{"formula": "Si3N4", "sg": "P31c", "case": "α-Si3N4-type structure, in shear on (0001) along [11-20], other stresses relaxed", "xc": "DFT (r2SCAN)", "remark": "the indices depend on the axes' setting, which may be turned 180° about c from the usual one", "d(Si–N) of the most stretched bond at shear strain γ = 0% [Å]": 1.737, "d(Si–N) of the most stretched bond at shear strain γ = 1.4% [Å]": 1.741, "d(Si–N) of the most stretched bond at shear strain γ = 3.5% [Å]": 1.748, "d(Si–N) of the most stretched bond at shear strain γ = 7% [Å]": 1.760, "d(Si–N) of the most stretched bond at shear strain γ = 10.5% [Å]": 1.775, "d(Si–N) of the most stretched bond at shear strain γ = 14% [Å]": 1.791}